First-principles data

surface reaction RuCl4(ads) + Si(ads) → RuCl3(ads) + SiCl(ads) on Ru(0001); rev-vdW-DF2 (remark: close to its periodic image, so may depend on the cell's size); Ru–Cl distance in the transition state, breaking bond: 3.01 angstrom; transition-state Cl–Si distance for the bond being formed: 2.56 angstrom; magnitude of the TS imaginary frequency with the slab atoms held fixed: 115 cm⁻¹; net Bader charge of the adsorbate at the transition state: -0.73 e; zero-point energy contribution to the forward activation barrier: -0.03 eV
RuCl3* dissociation to RuCl2* + Cl* over the Ru/Si-terminated CsCl-type RuSi(110) slab; rev-vdW-DF2 (remark: the saddle has no imaginary mode on a rigid slab); Ru–Cl distance in the transition state, breaking bond: 3.47 angstrom; net Bader charge of the adsorbate at the transition state: -1.53 e; zero-point energy contribution to the forward activation barrier: -0.03 eV